Simulation summary

crystal  space group  system  functional  remark  average electron effective mass [m_e]
In4Se3S  #187  -  r²SCAN+D3(BJ)  -  0.13
InSbSeTe2  -  two-dimensional crystal  WC  -  0.28
SnWO5  I4mm  on the lattice of TiWO5  GGA-PBE  doubtful  1.10
Sc2NAs  #156  -  r²SCAN  -  1.03
W2MoO9  #65  -1.6% uniaxial strain parallel to [001]  GGA-PBE  doubtful  0.23
InAlPAs  #156  -  GGA-PBEsol  -  0.09
Lu2O2S  #164  -  r²SCAN  doubtful  0.67
Al2SiO5  Pnnm  +1.5% uniaxial strain along [001]  GGA-PBEsol  -  0.44
HfSn3O8  Cmmm  at 3 GPa  r²SCAN  -  0.24
Ga2PAs  Cm  -0.8% uniaxial strain along [001]  GLLB-SC  -  0.17
Sn2S3Se  -  two-dimensional crystal  r²SCAN  -  0.36
InGaAlP3  #8  under biaxial strain of +1.6% in the (100) plane  rev-vdW-DF2  -  0.11